Crystal & Symmetry & Theory & Exfoliation energy [meV/Å²] & Exfoliation energy [meV/atom] & Exfoliation energy from a better stacking [meV/Å²] \\
\hline
BeTe & R$\bar{3}$m & r2SCAN+rVV10 & 15.6 & 53 & 15.9 \\